{"compound": "tetragonal TiAl3", "space_group": "I4/mmm", "system": "Ru diffusion via vacancies, starting from Ru on Al's site and a vacancy of Al, whose lowest pair has Ru moved to Ti's site", "method": "RPBE on r2SCAN geometries", "remark": "not checked against measurements; the host rearranges differently round the pair and the lone vacancy", "solute–vacancy binding energy (positive = attractive) [eV]": 0.77}
{"compound": "fluorinated rutile GeO2(110), with 5.6 terminal F and 5.6 bridging F per nm²", "system": "recoil ejection of F from the surface, kick along the outward normal to the F atom, which has 1 F-Ge bond to the surface and is outermost, 1.07 nm² cell at 0 K, one trajectory after a recoil of 5.418 eV", "method": "r2SCAN molecular dynamics", "net potential-energy increase ΔE_p after 7.73 fs [eV]": 1.74, "net potential-energy increase ΔE_p after 17.91 fs [eV]": 3.49, "net potential-energy increase ΔE_p after 32.6 fs [eV]": 4.40, "net potential-energy increase ΔE_p after 50.59 fs [eV]": 4.82, "net potential-energy increase ΔE_p after 74.58 fs [eV]": 5.01}
{"compound": "V2N", "space_group": "P-31m", "system": "Pt migration by the vacancy mechanism, on V's site, paired with a vacancy of V, rich limits set by the pure elements or spontaneous vacancies, ignoring other compounds", "method": "DFT (r2SCAN)", "remark": "this method missed its lab check; diffusion in real samples may be far faster", "V-rich activation energy for diffusion via equilibrium vacancies [eV]": 4.82, "N-rich activation energy for diffusion via equilibrium vacancies [eV]": 3.17}
{"compound": "diamond cubic Si", "space_group": "Fd-3m", "system": "S_Si–Ni_i complex, charge 0, atom: Ni with 1 S at 2.17 Å and 5 Si at 2.29 to 2.60 Å, part of the defect", "method": "r2SCAN ΔSCF", "remark": "such values missed their lab check, which had only other elements; one k-point can split like atoms by about 0.3 eV", "Ni 2p core-level binding energy shift relative to interstitial Ni in charge state 0 [eV]": 0.30, "initial-state Ni 2p binding-energy shift with respect to the Ni interstitial with charge 0 [eV]": 0.54, "Ni 2p XPS shift due to final-state effects (referenced to interstitial nickel in the 0 charge state) [eV]": -0.24}